When Bi1 In7 S48 Sc24 [#146] is calculated with r2SCANh, the bandgap calculated with spin–orbit coupling (SOC) is 2.17 eV, the theoretical density is 3.50 g/cc and the formation energy ΔE_cp relative to the most competing phases is 46 meV atom⁻¹. We ran r2SCAN meta-GGA on Al31 O48 Ru1 [#146] and found that its atomic volume is 8.6 Å³ per atom. We ran r2SCAN meta-GGA on C4 In1 Ti3 [#221] and found that its compression modulus is 227 GPa. We ran DFT (PBEsol) on the (101̄3) surface plane of Li1 Pd1 Sb1 [#194] and found that its specific surface energy is 0.68 J/m². We ran r2SCAN meta-GGA on Au1 Mn16 Rh15 Si16 [#8] and found that its atomic volume is 14.0 Å³ per atom. We ran HSE06 hybrid DFT on BaGaN [P4/nmm] and found that its atomic volume is 22.1 Å³ per atom. We ran r2SCAN meta-GGA on a neutral N vacancy in Ba1 N2 Si1 [#64] and found that its total magnetic moment difference (cell with one vacancy minus perfect cell) is 1 Bohr magnetons. We ran r2SCAN meta-GGA on CrB2 [R-3m] and found that its formation energy per atom is -0.34 eV atom⁻¹. Experiment gives CrB2 (hexagonal, P6/mmm) a formation enthalpy of -125.5 kJ/mol (298 K).